Computed values

r²SCAN run on Ca2Cu2Ni (Immm, No. 71) finished: plasma frequency = 4.73 eV, rms Fermi velocity = 5.82 ×10⁵ m/s, resistivity times mean free path = 13.1 ×10⁻¹⁶ Ω m², lowest plasma frequency = 3.81 eV, highest plasma frequency = 5.45 eV, resistivity times mean free path along best axis = 9.91 ×10⁻¹⁶ Ω m²
r²SCAN run on As2PtS3Sc6 (C2/m, No. 12) finished: plasma frequency = 2.74 eV, rms Fermi velocity = 3.25 ×10⁵ m/s, resistivity times mean free path = 23.4 ×10⁻¹⁶ Ω m², lowest plasma frequency = 1.99 eV, highest plasma frequency = 3.33 eV, resistivity times mean free path along best axis = 16.9 ×10⁻¹⁶ Ω m²
r²SCAN run on Rh2VW (P4/mmm, No. 123) finished: plasma frequency = 7.17 eV, rms Fermi velocity = 5.91 ×10⁵ m/s, resistivity times mean free path = 6.08 ×10⁻¹⁶ Ω m², lowest plasma frequency = 7.14 eV, highest plasma frequency = 7.23 eV, resistivity times mean free path along best axis = 5.86 ×10⁻¹⁶ Ω m²
r²SCAN run on CaSn4 (Imma) finished: plasma frequency = 5.56 eV, rms Fermi velocity = 8.47 ×10⁵ m/s, resistivity times mean free path = 14.5 ×10⁻¹⁶ Ω m², lowest plasma frequency = 3.83 eV, highest plasma frequency = 6.27 eV, resistivity times mean free path along best axis = 11.9 ×10⁻¹⁶ Ω m²
r²SCAN run on CuLa2NRu (P4/mmm, No. 123) finished: plasma frequency = 4.09 eV, rms Fermi velocity = 6.03 ×10⁵ m/s, resistivity times mean free path = 18.5 ×10⁻¹⁶ Ω m², lowest plasma frequency = 3.99 eV, highest plasma frequency = 4.28 eV, resistivity times mean free path along best axis = 18.4 ×10⁻¹⁶ Ω m²
r²SCAN run on AsSe3Y4 (Cmmm, No. 65) finished: plasma frequency = 4.53 eV, rms Fermi velocity = 6.85 ×10⁵ m/s, resistivity times mean free path = 17.5 ×10⁻¹⁶ Ω m², lowest plasma frequency = 4.26 eV, highest plasma frequency = 4.77 eV, resistivity times mean free path along best axis = 16.2 ×10⁻¹⁶ Ω m²
r²SCAN run on In3Ga8Sn3 (Immm) finished: plasma frequency = 6.17 eV, rms Fermi velocity = 9.13 ×10⁵ m/s, resistivity times mean free path = 12.6 ×10⁻¹⁶ Ω m², lowest plasma frequency = 5.52 eV, highest plasma frequency = 6.91 eV, resistivity times mean free path along best axis = 10.5 ×10⁻¹⁶ Ω m²
r²SCAN run on P7Ru12Sr2 (P-6, No. 174) finished: plasma frequency = 1.65 eV, rms Fermi velocity = 1.87 ×10⁵ m/s, resistivity times mean free path = 37.5 ×10⁻¹⁶ Ω m², lowest plasma frequency = 1.01 eV, highest plasma frequency = 2.47 eV, resistivity times mean free path along best axis = 17.3 ×10⁻¹⁶ Ω m²
r²SCAN run on FeNiRuV (Pmmm, No. 47) finished: plasma frequency = 4.93 eV, rms Fermi velocity = 4.16 ×10⁵ m/s, resistivity times mean free path = 9.05 ×10⁻¹⁶ Ω m², lowest plasma frequency = 4.64 eV, highest plasma frequency = 5.43 eV, resistivity times mean free path along best axis = 6.88 ×10⁻¹⁶ Ω m²
r²SCAN run on Lu2Ni3B6 (Cmmm) finished: plasma frequency = 3.42 eV, rms Fermi velocity = 3.60 ×10⁵ m/s, resistivity times mean free path = 17.1 ×10⁻¹⁶ Ω m², lowest plasma frequency = 2.78 eV, highest plasma frequency = 3.71 eV, resistivity times mean free path along best axis = 14.2 ×10⁻¹⁶ Ω m²
r²SCAN run on FeNbRuSn (F-43m, No. 216) finished: plasma frequency = 2.52 eV, rms Fermi velocity = 3.47 ×10⁵ m/s, resistivity times mean free path = 27.8 ×10⁻¹⁶ Ω m²
r²SCAN run on Sc5Ti5Sn6 (Amm2) finished: plasma frequency = 1.58 eV, rms Fermi velocity = 2.03 ×10⁵ m/s, resistivity times mean free path = 42.4 ×10⁻¹⁶ Ω m², lowest plasma frequency = 1.31 eV, highest plasma frequency = 1.84 eV, resistivity times mean free path along best axis = 34.5 ×10⁻¹⁶ Ω m²